HfO2(-111) (monoclinic, hydroxylated, 2.3 terminal OH nm⁻² + 2.3 bridging OH nm⁻²), N atom (in C9H23HfN3; bonded to 2 C and Hf) of the adsorbed product of the step O-Hf(NEtMe)3* + O → O-Hf(NEtMe)2(NMeCHMe)* + OH (earlier: Hf(NEtMe)4 binds at O-H and loses NEtMe as HNEtMe), coverage 0.76 × 10¹⁴ cm⁻²
functional: PBEsol ΔSCF on r2SCAN+rVV10 geometries
remark: its lab check passed, but had no case like this; the product may have lower forms
N 1s BE (vs. E_vac of the adsorbate-free surface, one-point calibration to experiment): 403.27 eV

NH2/NH-terminated β-Si3N4(0001) with 6.0 NH2 nm⁻² and 6.0 NH nm⁻², surface N atom (bonded to 2 H and Si, and to Zr of the adsorbate; 0.2 Å above the adsorbate-free surface's top heavy atom) beside the adsorbed product of the step N-H* + Zr(NEtMe)4 → N-Zr(NEtMe)3* + HNEtMe, coverage 0.67 × 10¹⁴ cm⁻²
functional: r2SCAN ΔSCF on r2SCAN+rVV10 geometries
remark: its lab check passed, but had no case like this; the product may have lower forms
N 1s BE (vs. E_vac of the adsorbate-free surface, one-point calibration to experiment): 402.50 eV
N 1s binding energy shift relative to the substrate peak: 2.08 eV
N 1s CLS in the initial-state approximation, relative to the substrate peak: 1.39 eV
screening component of the substrate-referenced nitrogen 1s binding-energy shift: 0.69 eV